First-principles data

ordered In$_{0.5}$Ga$_{0.5}$Sb (space group C222, orthorhombic) was studied in r2SCAN+rVV10, where its density of states within about 0.4 eV of the Fermi level equals 0.388 states/eV per atom.